When BaSrCd2Sb2Br2 (P2/m) is calculated with r²SCAN (remark: doubtful: it includes the strain energy of another functional's geometry), the formation energy referenced to the R-3m phases of SrCdSbBr and BaCdSbBr is -0.038 meV per atom. We ran HSE on ordered Ba0.75Sr0.25CdSbBr (Pm) (remark: doubtful: it includes the strain energy of another functional's geometry) and found that its formation energy referenced to the R-3m phases of SrCdSbBr and BaCdSbBr is -1.016 meV per atom.